We ran ωB97M-V//ωB97X-D3(BJ) on gaseous tBuCl (name: tert-butyl chloride) (remark: the ion is at best metastable) and found that its ΔE for cation relaxation from the neutral equilibrium structure is -0.27 eV.

When an O vacancy (charge +1; the missing O was bonded to 2 Ga and 1 Zn; nearest metals Ga at 1.6 Å, Ga at 1.7 Å, Zn at 2.2 Å, Ga at 2.9 Å and Ga at 3.2 Å) in amorphous Ga-Zn oxide (Ga:Zn = 5:1) is calculated with r2SCAN (remark: not checked against measurements; a learned potential made the glass; this form is never the stable one in HSE06), the overall ESR hyperfine broadening from In, Ga and H nuclei (standard deviation σ) is 60.7 mT, the RMS field spread σB of the whole In, Ga and H EPR hyperfine pattern about its center of gravity (largest single-nucleus contribution excluded) is 35.1 mT and the spin-density participation ratio normalised to a cell of about 170 atoms is 0.048.

We ran r2SCAN+rVV10 on rev-vdW-DF2 geometries on an ordered monolayer of the phosphonic acid C10H6F17O3P (R-PO(OH)2 → RPO3* + H2, R = 1H,1H,2H,2H-perfluorodecyl) on clean Cu(100) (3.16 molecules per nm², 1 per cell) (remark: not checked against measurements) and found that its reaction energy per molecule relative to the uncoated surface and gas-phase molecules (negative = favorable) is -2.51 eV and its Φ_bare is 4.66 eV.

We ran LAK on r2SCAN geometries on an O atom (bonded to 2 In and 2 Zn; 3.77 Å from the defect) at interstitial H (charge -1; as a hydroxyl; nearest metals Zn at 2.3 Å, Zn at 2.4 Å, In at 2.5 Å, Zn at 2.8 Å and Zn at 3.1 Å) in amorphous oxide with a metal composition of In:Ga:Zn = 1:1:2 (remark: such values missed their lab check; a learned potential made the glass; metals trap two of the electrons, and in HSE06 such forms are almost never as stable as charge +1) and found that its oxygen-17 quadrupolar coupling C_Q is -1.72 MHz.

We ran PBEsol on an individual copper atom adsorbed on Si(111) whose outermost atoms are each terminated by one hydrogen atom (unreacted with the surface) (remark: the same calculation in r2SCAN+rVV10 missed its lab check; an atom lies within the surface) and found that its −E_ads, relative to the free atom (positive for stable adsorption) is 2.57 eV.

When the gas-phase electron-impact dissociative ionization YOCl + e⁻ → Cl⁺ + YO + 2e⁻ is calculated with PBE0-D3(BJ)//ωB97X-D3(BJ) (remark: not checked against measurements), the thermodynamic energy threshold E_thr at 0 K is 17.62 eV.

We ran r2SCAN on r2SCAN+rVV10 geometries on H⁺ bound to O at the 180° (010) domain wall in orthorhombic Pca2_1 ZrO2 (with the tetragonal pattern kept and the polar layers in register, charge +1, defect at (0.25, 0.25, 0.25) of the non-polar parent's cell, 4-fold O site, one defect per 54 Å² of wall, wall moving with oxygen staying in its cation tetrahedron) (remark: not checked against measurements) and found that its ΔE‡ for motion of the undefected domain wall, same area of wall is 0.056 eV.

We ran HSE06 on r2SCAN geometries on an O atom (bonded to 1 In and 2 Ga; 2.42 Å from the defect) at interstitial H (charge -1; as H on metal; nearest metals Zn at 1.6 Å, In at 2.2 Å, Ga at 2.2 Å, Ga at 3.3 Å and Zn at 3.6 Å) in amorphous oxide with a metal composition of In:Ga:Zn = 1:2:1 (remark: such values missed their lab check; a learned potential made the glass; usually not the lowest form at this charge; includes a lasting rearrangement of the glass) and found that its oxygen-17 quadrupolar coupling C_Q is 4.46 MHz.

We ran ωB97M-V//ωB97X-D3(BJ) on gaseous SF2Br (name: bromodifluorosulfur) and found that its ΔE for cation relaxation from the neutral equilibrium structure is -2.54 eV and its ΔE_relax (anion, neutral geometry → anion geometry) is -1.03 eV.

When electron-impact cracking of AsOF3 gas to AsF3⁺ + O + 2e⁻ is calculated with ωB97M-V//ωB97X-D3(BJ) (remark: not checked against measurements), the thermodynamic energy threshold E_thr at 0 K is 14.93 eV.

When W_Ga in beta-Ga2O3 (in its lowest form at each charge) is calculated with DD-r2SCAN (remark: the supercell may bias an open shell's anisotropy; not checked against measurements), the linear strain dependence of the formation energy under in-plane biaxial tension on (001), defect charge +1, Fermi level pinned at the valence band edge is -99 meV/% and the dE^f/dε under [100] uniaxial tension, charge state +1, EF = EV is -7 meV/%.

When manganese-doped ZrO2 in the polar Pca2_1 phase, Mn on 3.12% of cation sites with compensating V_O on 1.56% of O sites (stress-free, one quasi-random Zr31MnO63 cell, single domain, axis 1 the long one and 3 along the polarization as counted from fluorite) is calculated with PBEsol (remark: not checked against measurements), the elastic constant C11 is 347 GPa, the elastic constant C22 is 359 GPa, the elastic constant C33 is 357 GPa, the elastic constant C23 is 122 GPa, the elastic constant C13 is 109 GPa and the elastic constant C12 is 138 GPa.

We ran scalar-relativistic CCSD(T) on a neutral V atom interacting with a neutral Nb atom in vacuum (lowest electronic state found, head-on collision, by centre-of-mass energy) (remark: not checked against measurements) and found that its internuclear separation at closest approach for E = 3000 eV is 0.4005 Å.

We ran optB88-vdW//rev-vdW-DF2 on the CH3CH(CH3)O adlayer on the Al-terminated Al3Ti(110) surface (1.4 nm² cell) (remark: not checked against measurements; the surface itself rearranges) and found that its integral formation energy per adsorbate at 5.7 nm⁻² coverage, vs. CH4(g), H2O(g) and H2(g) is 0.83 eV.

When an In atom (bonded to 5 O and 1 H; to 5 O without the defect; 2.08 Å from the defect) at interstitial H (charge -1; as H on metal; nearest metals Zn at 1.8 Å, Ga at 1.8 Å, In at 2.1 Å, In at 2.7 Å and Zn at 3.1 Å) in amorphous InGaZnO4 is calculated with HSE06 on r2SCAN geometries (remark: such values missed their lab check, which had only other elements; a learned potential made the glass; usually not the lowest form at this charge), the QCC C_Q for In-115 is 282 MHz.

We ran r2SCAN+rVV10 on a surface Ti atom (bonded to 3 O, and to O of the adsorbate; 0.6 Å above the adsorbate-free surface's top heavy atom) beside intact adsorbed OH on (111) face of TiN with a full O adlayer, one-third H-capped, occupying the positions of the missing next N layer (coverage 1.08 per nm²) (remark: an idealized termination; at best metastable, as a reacted form is lower; a bond of the surface opens) and found that its minimum Ti–O bond length is 1.79 Å, its d_max(Ti–O) is 1.97 Å and its substrate–adsorbate bond distance d(Ti–O) is 1.81 Å.